VSSe, sheet, two layers, parallel, Se over Se / DFT-LDA (remark: doubtful) / work function: 5.6 eV
KLiTa2O6 (R3) / DFT (PBEsol) / computed energy gap: 2.9 eV
tetragonal ordered Al0.5Ga0.5P (No. 115), 3:3 superlattice / PET-MAD-S 1.6 (machine-learned potential) / average volume per atom: 20 Å3/atom
tetragonal Ga3P2As (No. 115) / DFT (PBEsol) / ΔHf: -0.4 eV per atom
hexagonal TiVMo2N4 (No. 187), 2:2 superlattice / DFT (PBEsol) / average volume per atom: 9 Å3/atom
MgSO4 (Cmcm) / TPSS (remark: doubtful: it includes the strain energy of another functional's geometry) / ΔHf: -1.9 eV per atom [observed: formation enthalpy -1284.9 kJ/mol, or -2.2195 eV/atom (298 K)]
BaSrTiSnO6 (P4/mmm), 2 + 2 superlattice / DFT-LDA / average volume per atom: 13 Å3/atom
InBAl2Sb2As2 (Pmm2) / MACE-MPA-0 (machine-learned potential) / shear modulus (VRH average): 21.85 GPa / Young's modulus E in the Hill approximation: 58.12 GPa / highest Γ-point phonon frequency of the simulation cell: 465.3 cm⁻¹